DFT results

We ran BEEF-vdW on rhombohedral TiMoS$_4$ (space group R3m, rhombohedral) and found that its formation enthalpy is -1.0 eV/atom.
We ran DFT (LDA) on GaAlIn2N4 (space group Pc) (remark: doubtful: it includes the strain energy of another functional's geometry) and found that its formation enthalpy is -0.7 eV/atom.
We ran DFT-HSE06 on wurtzite GaSb (remark: doubtful: it includes the strain energy of another functional's geometry) and found that its formation enthalpy is -0.2 eV/atom. As measured, GaSb (cubic, F-43m) has a formation enthalpy of -42 kJ/mol.
We ran BLYP on rhombohedral Bi$_2$PbSnO$_6$ (space group R$\bar{3}$, rhombohedral) and found that its formation enthalpy is -1.2 eV/atom.
When trigonal Ti$_6$Sn$_2$O (space group P$\bar{3}$m1, trigonal) is calculated with DFT-PBEsol, the formation enthalpy is -1.0 eV/atom.
When rhombohedral ordered Sn$_{0.2}$Si$_{0.3}$Ge$_{0.5}$ (space group R3m, rhombohedral) is calculated with DFT-r2SCAN, the formation enthalpy is 0.1 eV/atom.
We ran optB86b-vdW on MgPd2 (space group Fd-3m) and found that its formation enthalpy is -0.4 eV/atom.
We ran DFT (LDA) on HgAlSCl (space group P3m1) and found that its formation enthalpy is -1.0 eV/atom.